PBEsol on HSE06 geometries predicts that a vacancy of O next to a vacancy of Ti in anatase TiO2 [I41/amd] (charge -1, spin 1/2, about Cs symmetry, nucleus: Ti with 6 O at 1.80 to 2.18 Å, 1.98 Å from the atom with the most spin, mean of 2 alike) (remark: this charge is never the stable one) has a ⁴⁷Ti Fermi contact term a_iso of 3.44 MHz, an anisotropic HFCC b(⁴⁷Ti) in A∥ = A_iso + 2b of -0.12 MHz, a C_Q(⁴⁷Ti) of -16.3 MHz and a net unpaired spin inside the atomic Voronoi polyhedron of -0.028 electrons.
r²SCAN+rVV10//rev-vdW-DF2 predicts that Rh(211) with adsorbed CH3C(O)CHCHCHCH (remark: the same calculation in rev-vdW-DF2 missed its lab check; the slab's lower magnetic state isn't used) has a formation energy relative to CH4(g), H2O(g) and H2(g) of 4.98 eV.
DFT-LDA gives Hf0.5Zr0.5O2:(La,W) in the polar Pca2₁ phase, on 12.5% and 6.25% of cation sites respectively (at zero stress, single quasirandom Hf13Zr13La4W2O64 supercell without domain walls, tensor axes: 1 long axis, 3 along P (P = 0 in fluorite)) (remark: not checked against measurements) a d33 of -6.6 pm/V, a d31 of 0.4 pm/V, a d32 of 1.8 pm/V, a d15 of 0.2 pm/V, a d24 of 20.3 pm/V and a d33,f with in-plane substrate clamping, along c of -5.74 pm/V.
rev-vdW-DF2 gives the loss of one H atom from adsorbed HCN to the Co(0001) surface, leaving CN* and H* (remark: not checked against measurements) a reaction energy relative to isolated adsorbed species, without coadsorbate interactions of 0.03 eV.